Calculated properties

Calculations on YTaN2 (space group No. 62) with HSE yield a calculated band gap with SOC of 0.00 eV.
Calculations on Ca2Pd2Sb (space group No. 15) with r²SCAN yield a calculated band gap with SOC of 0.00 eV.
Calculations on InSb2Se (space group No. 8) with HSE yield a calculated band gap with SOC of 0.00 eV.
With r²SCAN, we obtain for Ir2In5 (space group C2/c) a calculated band gap with SOC of 0.00 eV.
Calculations on La2SbSe (space group No. 123) with r2SCAN+rVV10 yield a calculated band gap with SOC of 0.00 eV.
With r²SCAN, we obtain for AcNiGa2 (space group Cmmm) a calculated band gap with SOC of 0.00 eV.
With r²SCAN, we obtain for Ta4W3 (space group No. 166) a calculated band gap with SOC of 0.00 eV.
Calculations on UNi5Si3 (space group No. 62) with r²SCAN yield a calculated band gap with SOC of 0.00 eV.
With HSE, we obtain for Au4InBi (space group No. 216) a calculated band gap with SOC of 0.00 eV.
With r2SCAN+rVV10, we obtain for ordered Sr0.5Ca0.5AgBi (space group No. 164) a calculated band gap with SOC of 0.00 eV.
Calculations on Mg3Pt12Cu (space group P4/mmm) with r²SCAN yield a calculated band gap with SOC of 0.00 eV.
With r2SCAN+U, we obtain for LiCuPu2O8 (space group No. 65) a calculated band gap with SOC of 0.00 eV.
Calculations on Mg2NbPt3 (space group No. 123) with r²SCAN yield a calculated band gap with SOC of 0.00 eV.
With r²SCAN, we obtain for ordered Ta2.5Nb2.5Rh (space group No. 12) a calculated band gap with SOC of 0.00 eV.
With r2SCAN+rVV10, we obtain for CuAu2InTe4 (space group No. 121) a calculated band gap with SOC of 0.00 eV.
With r2SCAN+rVV10, we obtain for Sn4SbAs2 (space group I-42m) a calculated band gap with SOC of 0.00 eV.
With r²SCAN, we obtain for TaCoNiPt (space group No. 47) a calculated band gap with SOC of 0.00 eV.
With r²SCAN, we obtain for Y3AuIn2 (space group No. 123) a calculated band gap with SOC of 0.00 eV.
Calculations on NiCu3Au2 (space group No. 65) with r²SCAN yield a calculated band gap with SOC of 0.00 eV.
Calculations on La2Ag3Al4Sn (space group No. 115) with r²SCAN yield a calculated band gap with SOC of 0.00 eV.
With HSE, we obtain for BiS (space group P-3m1) a calculated band gap with SOC of 0.00 eV.
Calculations on TaNi4Zn3 (space group P4/mmm) with r²SCAN yield a calculated band gap with SOC of 0.00 eV.
With HSE, we obtain for ordered LaAuSn0.5Ge0.5 (space group No. 156) a calculated band gap with SOC of 0.00 eV.
With HSE, we obtain for BaBi2O5 (space group No. 63) a calculated band gap with SOC of 0.00 eV.
With r²SCAN, we obtain for U2N2S (space group P-3m1) a calculated band gap with SOC of 0.00 eV.
With r²SCAN, we obtain for Y2Rh3IrSi4 (space group No. 115) a calculated band gap with SOC of 0.00 eV.
Calculations on La4GeSbN (space group No. 63) with r2SCAN+rVV10 yield a calculated band gap with SOC of 0.00 eV.
With r2SCAN+rVV10, we obtain for Ba2AgPuS5 (space group No. 36) a calculated band gap with SOC of 0.00 eV.
With HSE, we obtain for SnSbP (space group No. 12) a calculated band gap with SOC of 0.00 eV.
With r2SCAN+rVV10, we obtain for TaVSe4 (space group No. 12) a calculated band gap with SOC of 0.00 eV.
Calculations on Co2Ni7Pt2 (space group No. 12) with r²SCAN yield a calculated band gap with SOC of 0.00 eV.
Calculations on Au4InBi2Sb (space group No. 139) with r2SCAN+rVV10 yield a calculated band gap with SOC of 0.00 eV.